Calculated properties

r2SCAN+rVV10 gives one triplet O2 molecule in ordinary-density a-SiO₂ constructed with a bond-switching algorithm (at the limiting constriction of one model cell, a ring with 9 Si and 9 O, centered 1.98 Å from the closest atom of the gas-free glass, tightest contact O–O at 2.49 Å) (remark: the glass is a bond-switching model; the search can miss sites where the gas takes an electron or reacts) a length of the hop over the barrier of 6.8 Å, a largest net move of an atom of the glass in the hop over the barrier of 0.0 Å, a barrier of that single hop from its shallower side (at coarser settings) of 1.00 eV and a barrier of that single hop from its deeper side (at coarser settings) of 1.01 eV.